DFT results

Crystal  Symmetry  System  Method  Remark  Result
amorphous SiBCN network in which 8% of the atoms are hydrogen (simulation cell Si28B24N54C8H10)  -  reaction Si-C + NH3 → Si-NH2 + H-C of one molecule with one Si-C bond, at one 1.93 Å bond picked for a low transition state, with the attacked Si bonded to 3 N and 1 C, and the leaving C to 2 B and 2 Si at angles of 95°, 112° and 129° to the bond, before the molecule comes  r2SCAN+rVV10  the glass is a bond-switching model  net Bader charge of the silicon atom under attack 2.89 e; net Bader charge on the departing C -2.44 e
nickel rhodium phosphide NiRhP  P4/nmm, No. 129  -  r2SCAN + Boltzmann transport with electron-phonon scattering  this method missed its lab check on Hall coefficients for a constant mean free path  weak-field ordinary Hall coefficient at 295 K with the magnetic field along the a axis -5.76 ×10⁻¹⁰ m³/C; ordinary Hall coefficient R0 in the low-field limit (T = 295 K, H ∥ c, negative for electrons) -1.42 ×10⁻¹⁰ m³/C; directional mean of the ordinary Hall coefficient for ωcτ ≪ 1 at 295 K (RH < 0 for electrons) -4.32 ×10⁻¹⁰ m³/C; 295 K Hall mobility calculated from directional means (phonon scattering only) 22 cm2/V·s
elementary step TaBr4* + * → TaBr3* + Br* on Al3Ta(110) with Al termination  -  -  rev-vdW-DF2  this method missed its lab check  activation energy from the adsorbed reactant 0.35 eV
gaseous ZnBr2  -  name: zinc dibromide  r2SCAN-D4//ωB97X-D3(BJ)  this method's mean absolute error is over its lab check's limit  vertical IE 10.24 eV
gas-phase reaction Sn(NMe2)2(OiPr)2 → Sn(NMe2)(OiPr)2 + NMe2  -  -  a collision-limit estimate on ωB97M(2)//PBE0-D3(BJ)  not checked against measurements  maximum possible log10 k∞ at 200 °C, k∞ in s⁻¹ -6.7; maximum possible log10 k∞ at 300 °C, k∞ in s⁻¹ -1.8; maximum possible log10 k∞ at 400 °C, k∞ in s⁻¹ 1.5
methylated silica glass (SiCOH) with equal numbers of methyl groups and Si atoms (simulation cell Si22C22O33H66)  -  reaction Si-O + H2O → Si-OH + H-O of one molecule with one Si-O bond, at one 1.62 Å bond picked for a low transition state, with the attacked Si bonded to 3 O and 1 C, and the leaving O to 2 Si at an angle of 152° to the bond, in the product  r2SCAN+rVV10  the glass is a bond-switching model  internuclear distance r between the attacked silicon and the leaving oxygen 3.33 Å; distance of the molecule's oxygen atom from the attacked silicon atom 1.65 Å; O(molecule)–H(transferred) distance 1.67 Å; O···H distance (leaving atom to transferred atom) 0.98 Å
rutile TiO2 with 1 Sc for Ti and 1 F for O in 16 formula units  -  lowest arrangement found, stress-free, space group Cm, the ideal rutile cell's axes a ≤ b  DFT-PBEsol  not checked against measurements; functionals disagree on how polar it is; undoped rutile TiO2 comes out much too soft; includes local shifts around the defects  average polar shift of Ti in the a direction 0.006 Å; polar displacement parallel to b averaged over titanium sites 0.006 Å; average polar shift of Ti in the c direction 0.044 Å
O vacancy holding two H in amorphous In-Zn oxide (In:Zn = 1:2)  -  mean over sites  DFT (r2SCAN)  a learned potential made the glass; not checked against measurements  reaction energy per H for filling the vacancy from H2 gas (negative = favorable), charge state 0 when empty and 0 when filled, Fermi level at the CBM 0.33 eV; reaction energy per H for filling the vacancy from H2 gas (negative = favorable), charge state +2 when empty and 0 when filled, Fermi level at the CBM 0.35 eV
bare rutile SnO2(110)  -  ordered monolayer of the thiol C8H18S (R-SH → RS* + H*, R = octyl, H* on a surface anion)  r2SCAN+rVV10 on rev-vdW-DF2 geometries  not checked against measurements; sensitive to the slab's thickness; a small difference, which magnifies errors  ΔE_rxn per additional molecule for a coverage change from 2.33 to 3.11 nm⁻² (exothermic if negative) -2.1 eV
otherwise H-covered Ge(110)  -  reaction SiCl2(g) → SiCl2* (addition to dangling bonds; the Si atom bridges the two sites) at two bonded surface atoms (bare Ge and bare Ge), 1.36 nm² cell  rev-vdW-DF2//r2SCAN+rVV10  not checked against measurements  E(product) − E(separated reactants) -1.24 eV
sinoite (disilicon dinitride oxide)  -  V_Si, charge -1, spin 1/2, about C1 symmetry, nucleus: Si with 1 O at 1.63 Å and 3 N at 1.71 to 1.74 Å, 1.71 Å from the atom with the most spin, the lower in isotropic coupling's size of 2 such  hybrid DFT (HSE06)  this charge is never the stable one  Voronoi atomic spin population ρ 0.009 electrons; PAW-sphere s spin population of the atom -0.003 electrons; site-projected net spin of p character (PAW sphere) -0.007 electrons; d contribution to the site's PAW-sphere spin magnetisation 0.009 electrons
aqueous cleavage of the Si-O bond of Si(OH)3-OB(OH)3⁻ (a cluster model of borosilicate glass) by water  -  3 further explicit waters, in pure water, associative path  r2SCAN-D4/SMD//B3LYP-D4  this method missed its lab check  G_rel of the reactant complex (RC) at 25 °C, with the infinitely separated reactants set to zero -11.5 kJ/mol; ΔG of the first intermediate (adduct) vs. separated reactants at 25 °C 60.5 kJ/mol; ΔG(TS2, 2 H transfers) vs. separated reactants at 25 °C 80.4 kJ/mol; G(INT2, adduct) − G(separated reactants) at 25 °C 41.7 kJ/mol; Gibbs free energy of TS3 (Si-O bond cleavage) relative to the separated reactants at 25 °C 45.2 kJ/mol; product-complex free energy at 25 °C, referenced to the free reactants -6.8 kJ/mol